Computed values

Task: estimate the rev-vdW-DF2 result for PF₃ on Ru(0001) with 2.5 preadsorbed I atoms per nm² (periodic surface cell of 1.59 square nanometres) (remark: the layer rearranges into a lower form than its reference; the search may have missed a lower arrangement of the layer).
Answer: smallest bond length between P of the adsorbate and Ru of the surface 2.19 Å and d_max(F-P) within the adsorbate 1.60 Å

Task: estimate the rev-vdW-DF2 result for PH3 adsorbed on Al-terminated RuAl(100).
Answer: smallest bond length between P of the adsorbate and Ru of the surface 2.51 Å, smallest bond length between P of the adsorbate and Al of the surface 2.52 Å, smallest bond length between H of the adsorbate and Al of the surface 1.74 Å and d_max(P-H) within the adsorbate 1.71 Å